First-principles data

## Tl2ZrTe3 [C2/m, #12]
HSE06 hybrid DFT results
computed minimum direct band gap: 0.76 eV
computed band gap in the presence of spin-orbit coupling: 0.40 eV